DFT results

According to transition-state theory on optB88-vdW//r2SCAN+rVV10, the reaction O-H* + Y(MeCp)3 → O-Y(MeCp)2* + MeCpH (Y(MeCp)3 = tris(methylcyclopentadienyl)yttrium) at a full inhibitor layer of (dimethylamino)trimethylsilane (bound by SiMe3(NMe2) + H* → SiC3H9* + C2H7N; 2.5 per nm²), less one molecule per cell, on amorphous HfO₂ film surface with an areal OH density of 6.7/nm² (1.19 nm² periodic slab, gas held at 10 Pa) (remark: not checked against measurements; one patch of a glass that a learned potential made; with estimated vibrations) has an Arrhenius activation energy of the reaction from the adsorbed state at 250 °C of 1.09 eV, a log10 k_fwd (k_fwd in s⁻¹, adsorbed reactant) at 250 °C of 0.2, a lg(k_rev/s⁻¹), T = 250 °C of 7.0 and a log10 of the reactive uptake coefficient at 250 °C of -6.0.